Computed values

Calculations on interstitial Au in wurtzite GaN in P63mc (charge 0, spin 1/2, about C1 symmetry, nucleus: N with 4 Ga at 1.91 to 1.97 Å, 1.91 Å from the atom with the most spin) with PBEsol on HSE06 geometries yield an isotropic ¹⁴N hyperfine coupling a of 31.0 MHz, an axial ¹⁴N hyperfine coupling b (A∥ = a + 2b) of 3.99 MHz, a quadrupole coupling eQVzz/h of ¹⁴N of -1.12 MHz and a net spin on the atom (in its Voronoi cell) of 0.084 electrons.
Calculations on H_i-Ti_Al in wurtzite aluminium nitride (charge -2, spin 1, about Cs symmetry, nucleus: N with 3 Al at 1.81 to 1.84 Å and 1 Ti at 2.19 Å, 2.19 Å from the atom with the most spin) with HSE yield an isotropic ¹⁴N hyperfine coupling a of -2.20 MHz, an axial ¹⁴N hyperfine coupling b (A∥ = a + 2b) of -0.48 MHz, a quadrupole coupling eQVzz/h of ¹⁴N of -0.29 MHz, a field-gradient asymmetry η of 0.86, a net spin on the atom (in its Voronoi cell) of 0.048 electrons and a net s spin on the atom (in its PAW sphere) of -0.002 electrons.
Calculations on Mg_B-B_N in h-boron nitride (at the measured lattice, charge +2, spin 1/2, about Cs symmetry, nucleus: N with 4 B at 1.53 to 1.62 Å, 1.62 Å from the atom with the most spin) with r2SCAN on HSE06 geometries (remark: in a test radical the isotropic part was over 25% off the all-electron value) yield an isotropic ¹⁴N hyperfine coupling a of 12.1 MHz and an axial ¹⁴N hyperfine coupling b (A∥ = a + 2b) of 1.73 MHz.
Calculations on Sc on Si's site in beta-Si3N4 in P63/m (charge 0, spin 1/2, about Cs symmetry, nucleus: N with 2 Si at 1.74 Å and 1 Sc at 2.06 Å, with the most spin) with DD-PBE0 on HSE06 geometries yield an isotropic ¹⁴N hyperfine coupling a of 21.6 MHz, an axial ¹⁴N hyperfine coupling b (A∥ = a + 2b) of 33.6 MHz, a quadrupole coupling eQVzz/h of ¹⁴N of 4.64 MHz and a net spin on the atom (in its Voronoi cell) of 0.685 electrons.
With PBEsol on HSE06 geometries, we obtain for N on O's site next to N on O's site in rutile SnO2 in P42/mnm (charge -1, spin 1/2, about Cs symmetry, nucleus: N with 3 Sn at 2.10 to 2.11 Å, part of the defect and with the most spin) an isotropic ¹⁴N hyperfine coupling a of 20.3 MHz, an axial ¹⁴N hyperfine coupling b (A∥ = a + 2b) of 32.3 MHz, a quadrupole coupling eQVzz/h of ¹⁴N of 2.41 MHz and a net spin on the atom (in its Voronoi cell) of 0.733 electrons.
With DD-PBE0 on HSE06 geometries, we obtain for H_i-N_O in B1 magnesium monoxide (charge +1, spin 1/2, about Cs symmetry, nucleus: N with 1 H at 1.02 Å and 6 Mg at 2.17 to 2.30 Å, part of the defect and with the most spin) an isotropic ¹⁴N hyperfine coupling a of 20.1 MHz, an axial ¹⁴N hyperfine coupling b (A∥ = a + 2b) of 37.4 MHz, a quadrupole coupling eQVzz/h of ¹⁴N of -5.73 MHz and a net spin on the atom (in its Voronoi cell) of 0.727 electrons.